Hf2Ni3Si (R-3m), (10-14) surface, no spin; DFT-r2SCAN; E_surf: 2.3 J/m^2
Ti3Ga2N (P4132), (211) surface; DFT-r2SCAN; E_surf: 2.0 J/m^2
Hf3 Tl1 (I4/mmm), (112) surface plane; DFT-r2SCAN; E_surf: 1.7 J/m^2
HfRhSi (Pnma), (101) surface; DFT-r2SCAN; E_surf: 2.3 J/m^2
Au1 Be2 Ti2 (P4/mbm), (101) surface plane; DFT-PBEsol; E_surf: 2.7 J/m^2
Ir1 O4 Ti1 (Cmmm), (010) surface plane; DFT-r2SCAN; E_surf: 1.0 J/m^2
LaNi4O(AsO3)(AsO4)2 (P1), (101) surface; DFT-r2SCAN; E_surf: 0.7 J/m^2
Ge3 Se2 Te1 (P3m1), (11-20) surface plane; r²SCAN+rVV10; E_surf: 0.4 J/m^2
2H-SrNiO3, (10-10) surface plane, nonmagnetic calculation; r²SCAN+U; E_surf: 0.7 J/m^2
C2 Ta2 Zr1 (R-3m), (0001) surface plane; DFT-r2SCAN; E_surf: 3.0 J/m^2
Hf1 N5 Sc4 (I4/m), (001) surface plane; DFT-r2SCAN; E_surf: 1.5 J/m^2
MgCd4Te5 (I-4m2), (100) surface; r²SCAN+rVV10; E_surf: 0.4 J/m^2
Hf2 Os1 Ru1 (Fm-3m), (331) surface plane; DFT-r2SCAN; E_surf: 2.9 J/m^2
As1 Ba1 F1 Zn1 (P4/nmm), (102) surface plane; DFT-r2SCAN; E_surf: 0.5 J/m^2
In2AlSb3 (I-4m2), (100) surface; r²SCAN+rVV10; E_surf: 0.6 J/m^2
Al4 Ba1 (I4/mmm), (112) surface plane; DFT-PBEsol; E_surf: 0.8 J/m^2
Ag16 Al15 B1 Se24 Te8 (P1), (110) surface plane; DFT-r2SCAN; E_surf: 0.4 J/m^2
Ba24 Cr1 O36 Sr11 (Pm), (101) surface plane; DFT-r2SCAN; E_surf: 0.4 J/m^2
Ca1 Cu2 O8 V2 (P21/c), (10-2) surface plane; DFT-r2SCAN; E_surf: 0.7 J/m^2
Ti2Ni3Be (P63/mmc), (11-22) surface; DFT-r2SCAN; E_surf: 2.4 J/m^2
BaSnP (P4/nmm), (210) surface; DFT-r2SCAN; E_surf: 0.4 J/m^2
Ag2 Cu1 Sb1 Te4 (I-42m), (001) surface plane; r²SCAN+rVV10 (remark: perhaps lowered by a distortion); E_surf: 0.3 J/m^2
F48 Fe1 In8 P7 (P1), (10-1) surface plane; DFT-r2SCAN; E_surf: 0.1 J/m^2
O4 Sn1 Ti1 (Cmmm), (100) surface plane; DFT-r2SCAN; E_surf: 1.0 J/m^2